DFT results

| formula | space group | method | result |
|---|---|---|---|
| CF-type calcium monoaluminate | - | DFT-HSE06 | theoretical least direct gap 6.75 eV |
| orthorhombic Na2Cd3HfO6 | Fddd | DFT-HSE06 | theoretical least direct gap 2.92 eV; density 7.19 g/cm³; energy above competing phases 32 meV/atom |
| orthorhombic AgB3O5 | Pna2_1 | DFT-HSE06 | theoretical least direct gap 4.63 eV; density 3.84 g/cm³; energy above competing phases 21 meV/atom |
| BaCu2O4 | P4/mnc | DFT-HSE06 | theoretical least direct gap 3.38 eV; density 4.92 g/cm³; energy above competing phases 63 meV/atom |